BaSrOsRhO$_6$ (space group R3, #146); DFT (PBEsol); density of states within about 0.4 eV of the Fermi level 0.406 states/eV per atom; spin polarisation near the Fermi level 24.16 %; largest spin moment on one atom 1.545 μB; energy of mixing from Sr2OsRhO6 and Ba2OsRhO6 in the R-3 structure 8.856 meV/atom
CaRh$_2$P$_2$ (space group I4/mmm, #139), Pt substitutional on Rh, 1 in every 10 substituted; BEEF-vdW; density of states within about 0.4 eV of the Fermi level 0.526 states/eV per atom
ZrNi$_4$Ga (space group F$\bar{4}$3m, #216), neutral Ga-on-Zr antisite, simulation box of 24 atoms; DFT (PBEsol); density of states within about 0.4 eV of the Fermi level 0.748 states/eV per atom
Ba$_2$PdCuAl$_6$ (space group R$\bar{3}$m, #166), neutral Al-on-Cu antisite, simulation box of 40 atoms; DFT-LDA; density of states within about 0.4 eV of the Fermi level 0.323 states/eV per atom
La$_4$Zn$_3$Si$_5$ (space group P$\bar{6}$m2, #187), In substitutional on Zn (site 2 of 2), 1 in every 9 substituted; HSE06 hybrid DFT; density of states within about 0.4 eV of the Fermi level 0.345 states/eV per atom
Y$_4$AsP$_2$Se (space group P2/m, #10); r2SCAN+SOC; density of states within about 0.4 eV of the Fermi level 0.224 states/eV per atom
δ-AuSn (space group P6$_3$/mmc, #194), Fe substitutional on Au, 1 in every 16 substituted; r2SCAN meta-GGA; density of states within about 0.4 eV of the Fermi level 0.336 states/eV per atom; spin polarisation near the Fermi level -11.09 %; net spin moment of the cell 2.571 μB; largest spin moment on one atom 2.842 μB
Ca$_2$RhPd$_3$Ge$_4$ (space group P$\bar{4}$m2, #115), Li substitutional on Pd (5-fold site), 16.7% Li doping; DFT (PBEsol); density of states within about 0.4 eV of the Fermi level 0.440 states/eV per atom
TiRu$_6$Al$_5$ (space group Cmmm, #65); HISS; density of states within about 0.4 eV of the Fermi level 0.483 states/eV per atom
CaNi$_2$Ga (space group C2/m, #12), Na substitutional on Ca (20-fold site), 1 in every 9 substituted; r2SCAN meta-GGA; density of states within about 0.4 eV of the Fermi level 0.499 states/eV per atom
TiCu$_3$S$_4$ (space group I$\bar{4}$2m, #121); optPBE-vdW; density of states within about 0.4 eV of the Fermi level 0.724 states/eV per atom
Y3Ag2Al (space group C2/m); vdW-DF3-opt2; density of states within about 0.4 eV of the Fermi level 0.842 states/eV per atom
Y$_2$Ni$_4$ZnAs$_3$ (space group P$\bar{4}$m2, #115), neutral missing Ni atom (site 1 of 3), simulation box of 30 atoms; TASK; density of states within about 0.4 eV of the Fermi level 0.475 states/eV per atom
TaMo$_2$ (space group P$\bar{3}$m1, #164); r2SCAN+SOC; density of states within about 0.4 eV of the Fermi level 0.524 states/eV per atom
ZrTa4Nb3N8 (space group P3m1), S substituting for N (site 6 of 8), 12.5% S; DFT-LDA; density of states within about 0.4 eV of the Fermi level 0.361 states/eV per atom
Ta3B2 (space group P4/mbm), Fe substituting for Ta (12-fold site), 1 in 18; r2SCAN+rVV10; density of states within about 0.4 eV of the Fermi level 0.279 states/eV per atom; spin polarisation near the Fermi level 5.31 %; net spin moment of the cell 2.269 μB; largest spin moment on one atom 2.408 μB
Zr8OsRu (space group P-1); DFT (PBEsol); density of states within about 0.4 eV of the Fermi level 1.062 states/eV per atom; shear modulus (Hill average) 51.61 GPa; Young's modulus (Hill average) 135.5 GPa; highest zone-centre vibration of the computed cell 211.9 cm⁻¹; energy of mixing from Zr4Ru and Zr4Os in the I4/m structure -0.749 meV/atom; Poisson's ratio (Hill average) 0.313
Zr$_5$Ni$_2$Pt (space group P$\bar{4}$m2, #115); r2SCAN meta-GGA; density of states within about 0.4 eV of the Fermi level 0.839 states/eV per atom
AuSnBi (space group P3m1, #156); DFT (PBEsol); density of states within about 0.4 eV of the Fermi level 0.521 states/eV per atom
MoSi$_7$C$_8$ (space group P3m1, #156), In substitutional on Si (site 4 of 7), 14.3% In doping; DFT-LDA; density of states within about 0.4 eV of the Fermi level 0.168 states/eV per atom
dinickel germanide (space group P6$_3$/mmc, #194), Fe substitutional on Ni (11-fold site), 1 in every 24 substituted; DFT (PBEsol); density of states within about 0.4 eV of the Fermi level 0.584 states/eV per atom; spin polarisation near the Fermi level -2.06 %; net spin moment of the cell 1.51 μB; largest spin moment on one atom 1.210 μB
gamma′-Ni3Al (space group Pm-3m), Fe substituting for Al, 12.5% Fe; MS0; density of states within about 0.4 eV of the Fermi level 0.435 states/eV per atom; spin polarisation near the Fermi level -44.36 %; net spin moment of the cell 12.82 μB; largest spin moment on one atom 3.211 μB
TiNi$_2$Si$_2$ (space group I4/mmm, #139), Al substitutional on Si, 5.56% Al doping; HSE06 hybrid DFT; density of states within about 0.4 eV of the Fermi level 0.492 states/eV per atom
Cr3Si-type V$_3$Pt, Hf substitutional on vanadium, 1 in every 24 substituted; DFT-LDA; density of states within about 0.4 eV of the Fermi level 1.210 states/eV per atom
Ti$_3$Te (space group Pm$\bar{3}$n, #223); HSE06 hybrid DFT; density of states within about 0.4 eV of the Fermi level 1.063 states/eV per atom
Ti$_3$Hf$_2$C$_2$N$_3$ (space group Imm2, #44); rev-vdW-DF2; density of states within about 0.4 eV of the Fermi level 0.349 states/eV per atom
Co$_7$Pd (space group P$\bar{6}$m2, #187), neutral H interstitial, simulation box of 24 atoms; r2SCAN meta-GGA; density of states within about 0.4 eV of the Fermi level 0.731 states/eV per atom; spin polarisation near the Fermi level -67.57 %; net spin moment of the cell 38.87 μB; largest spin moment on one atom 1.977 μB
Ta$_3$WSe$_8$, neutral missing Ta atom (site 1 of 3) in a sheet, simulation box of 36 atoms; HSEsol; density of states within about 0.4 eV of the Fermi level 0.325 states/eV per atom
MgCu$_3$Zn$_9$ (space group P$\bar{1}$, #2); HSEsol; density of states within about 0.4 eV of the Fermi level 0.237 states/eV per atom
indium monobismuthide (space group P4/nmm, #129); HSE12s; density of states within about 0.4 eV of the Fermi level 0.255 states/eV per atom
fcc iridium; optB88-vdW; density of states within about 0.4 eV of the Fermi level 0.933 states/eV per atom
Ti$_5$Al$_2$C$_2$N (space group R$\bar{3}$m, #166); AM05; density of states within about 0.4 eV of the Fermi level 0.394 states/eV per atom